Calculated properties

TaW₅Cr (space group No. 42) by PBEsol -> computed bandgap energy 0.00 eV
ordered La₃In₀.₇₅Al₀.₂₅ (space group No. 123) by r²SCAN -> V/N 32.2 Å³ per atom
ordered Mg₀.₂Hg₀.₈S₀.₄Se₀.₆ (space group No. 160) by PET-OMat-S (machine-learned potential) -> Hill shear modulus 15.48 GPa, Young's modulus (Voigt–Reuss–Hill average) 41.58 GPa, elastic modulus C11 70.35 GPa, elastic modulus C12 33.32 GPa, elastic modulus C13 29.09 GPa, elastic modulus C33 74.87 GPa
Al₃N₂As (space group No. 119), -1.5% biaxial strain in the (001) plane by r²SCAN -> lowest optical phonon frequency at Γ (imaginary shown as negative) 144.6 cm-1
RuCu4Au4 (space group I4/mmm) by r²SCAN -> density of states within about 0.2 eV of the Fermi energy 0.564 states/eV per atom, spin polarization around the Fermi energy -46.26 %, highest spin magnetic moment among all atomic sites 1.331 μB
Ag3P11 (space group Cm), at 4.5 GPa by PBEsol -> harmonic mean of the directional hole effective masses 0.324 mₑ
ordered GeS₀.₅Se₀.₂₅Te₀.₂₅ (space group No. 160), R3m order with 10% unlike pairs by MS1 -> computed bandgap energy 0.00 eV
Ta3Os (space group Pm-3n) by MACE-MPA-0 (machine-learned potential) -> V/N 16.9 Å³ per atom
BiSeBr (space group No. 156) by HSEsol -> computed bandgap energy 1.78 eV; vs measured: BiSeBr (Pnma): optical gap 1.54 eV (light polarised E perpendicular to c)
Mn₅PdCo₆ (space group No. 65) by r²SCAN -> volumetric mass density 8.343 g cm⁻³, mean distance to the closest neighbouring atom 2.493 Å, lattice parameter a 4.099 Å, cell parameter along the b axis 12.31 Å, cell parameter along the c axis 5.795 Å, mean bond length between the Pd site and its 8 nearest neighbours 2.516 Å
ordered PbSe₀.₅S₀.₅ (space group No. 123), +0.75% biaxial strain in the (001) plane by LDA -> E_strained − E_unstrained 1.473 meV per atom, mean in-plane stress σ∥ (positive = tensile) 1.204 GPa
Zr₃Pt₂NiGe₃ (space group No. 156), -0.5% biaxial strain in the (11-20) plane by PBEsol -> V/N 18.2 Å³ per atom